Simulation summary

We ran vdW-DF2 on C8H2Cl4O4 (C2/m) (remark: doubtful) and found that its harmonic average of the effective mass of holes over crystal directions is 4.463 mₑ. We ran TASK on C6H4BCl3N2Se (No. 12) (under 1.5 GPa) (remark: doubtful) and found that its harmonic average of the effective mass of holes over crystal directions is 2.211 mₑ. We ran rVV10 on C6H17BiN2O5 (P-1) (remark: doubtful) and found that its harmonic average of the effective mass of holes over crystal directions is 6.537 mₑ. We ran r2SCAN+D3(BJ) on CCl3F3Si (C2/m) (remark: doubtful) and found that its harmonic average of the effective mass of holes over crystal directions is 2.703 mₑ. We ran DFT (r2SCAN) on SrMgS2 (Pmmn) and found that its harmonic average of the effective mass of holes over crystal directions is 0.713 mₑ, its polycrystalline shear modulus in the Voigt-Reuss-Hill approximation is 30.51 GPa, its polycrystalline Young's modulus (Hill) is 77.58 GPa, its Poisson's ratio from the Hill-averaged bulk and shear moduli is 0.271 and its vL (polycrystal) is 5.570 km/s. We ran rev-vdW-DF2 on ordered ZrS0.8Se1.2 (No. 12) and found that its harmonic average of the effective mass of holes over crystal directions is 0.260 mₑ. We ran DFT-LDA on NaC9H7O7 (No. 2) (remark: doubtful) and found that its harmonic average of the effective mass of holes over crystal directions is 2.659 mₑ. We ran r2SCAN+D3(BJ) on C5FeO5 (C2/c) (at 1.5 GPa) (remark: doubtful) and found that its harmonic average of the effective mass of holes over crystal directions is 5.580 mₑ. We ran hybrid DFT (HSE06) on AlLaO6P2 (No. 166) (remark: doubtful) and found that its harmonic average of the effective mass of holes over crystal directions is 1.671 mₑ. We ran mTASK on NaSrHgBi intermetallic (No. 216) (under biaxial strain of -4.5% in the (001) plane, other dimensions fixed) and found that its harmonic average of the effective mass of holes over crystal directions is 0.214 mₑ. When sodium cadmium bromide (Na2CdBr4) (No. 65) (uniaxially strained by -2.25% along [001]) is calculated with DFT-LDA (remark: doubtful), the harmonic average of the effective mass of holes over crystal directions is 1.457 mₑ. When rubidium silver fluoride (RbAgF6) (No. 166) is calculated with hybrid DFT (HSE06) (remark: doubtful), the harmonic average of the effective mass of holes over crystal directions is 4.848 mₑ. When ordered PbS0.25Se0.5Te0.25 (No. 22) is calculated with DFT (r2SCAN) (remark: doubtful), the harmonic average of the effective mass of holes over crystal directions is 0.122 mₑ. We ran DFT-LDA on lithium palladium selenide (Li2PdSe2) (No. 36) (remark: doubtful: the gap is so narrow that the bands may be inverted) and found that its harmonic average of the effective mass of holes over crystal directions is 0.617 mₑ. We ran DFT (r2SCAN) on Mg6S5Te (No. 5) (remark: doubtful) and found that its harmonic average of the effective mass of holes over crystal directions is 1.041 mₑ. We ran DFT (r2SCAN) on Al8C2OS7 (No. 8) ((010)-plane biaxial strain: -1.5%) and found that its harmonic average of the effective mass of holes over crystal directions is 1.239 mₑ, its strain-induced change in total energy is 3.260 meV per atom and its average in-plane stress (tensile positive) is -1.844 GPa.